First-principles data

crystal, space group, case, method, remark, result
monoclinic ZrO2, P21/c, "Ni on Zr's site, net spin 1 μB at charge +1 and 2 μB at charge 0", HISS, "the same atoms are lower as another defect; a lower electronic state was found; the host also self-traps holes; such barriers missed their lab check, and real ones can be far lower", classical capture barrier from the configuration-coordinate curves (hole capture at charge 0) 0.03 eV; Marcus capture barrier (hole capture at charge 0) 0.03 eV
4H-SiC, P63mc, "Sc on Si's site next to Sc on Si's site, on the quasi-cubic site of Si and the quasi-cubic site of Si, net spin 0 μB at charge 0 and 1 μB at charge -1, in a metastable form at charge -1", hybrid DFT (HSE06), "the spin is unsure; may be a broken-symmetry spin state; from an extrapolated curve; such barriers missed their lab check, and real ones can be far lower", classical capture barrier from the configuration-coordinate curves (hole capture at charge -1) 0.04 eV
HfO2, Pca21, "W on Hf's site, net spin 1 μB at charge -5 and 0 μB at charge -6", DD-r2SCAN, "one charge is never the lowest (negative U); the same atoms are lower as another defect; an unsure charge correction; such barriers missed their lab check, and real ones can be far lower", classical capture barrier from the configuration-coordinate curves (electron capture at charge -5) 0.18 eV; Marcus capture barrier (electron capture at charge -5) 0.08 eV
diamond cubic Si, Fd-3m, "Au on Si's site next to Bi on Si's site, net spin 3 μB at charge +1 and 2 μB at charge 0, in a metastable form at charge 0", DFT (r2SCAN), "the spin is unsure; a lower electronic state was found; from an extrapolated curve; such barriers missed their lab check, and real ones can be far lower", classical capture barrier from the configuration-coordinate curves (electron capture at charge +1) 1.37 eV
sapphire (Al2O3), -, "Y atom occupying an Al lattice site paired with an O-site vacancy, net spin 1 μB at charge -1 and 0 μB at charge -2", hybrid DFT (HSE06), "the spin is unsure; such barriers missed their lab check, and real ones can be far lower", classical capture barrier from the configuration-coordinate curves (electron capture at charge -1) 0.16 eV; Marcus capture barrier (electron capture at charge -1) 0.16 eV
β-Ga2O3, C2/m, "C atom occupying an O lattice site paired with the H interstitial, on the O site with 3 Ga neighbours at a mean 1.91 Å, net spin 0 μB at charge +1 and 1 μB at charge 0, in a metastable form at charge +1", hybrid DFT (HSE06), "a lower electronic state was found; one charge is never the lowest (negative U); one vibration describes it poorly; the host also self-traps holes; such barriers missed their lab check, and real ones can be far lower", classical capture barrier from the configuration-coordinate curves (hole capture at charge 0) 0.02 eV
wurtzite AlN, P63mc, "Ca on Al's site next to interstitial H, net spin 1 μB at charge -1 and 0 μB at charge -2", hybrid DFT (HSE06), "one charge is never the lowest (negative U); the pair isn't bound at some charges; from an extrapolated curve; such barriers missed their lab check, and real ones can be far lower", classical capture barrier from the configuration-coordinate curves (hole capture at charge -2) 1.12 eV
rutile TiO2, P42/mnm, "Ir on Ti's site, net spin 1 μB at charge 0 and 0 μB at charge -1", hybrid DFT (HSE06), "depends on the cell's size; the host also self-traps holes; such barriers missed their lab check, and real ones can be far lower", classical capture barrier from the configuration-coordinate curves (hole capture at charge -1) 0.63 eV; Marcus capture barrier (hole capture at charge -1) 0.55 eV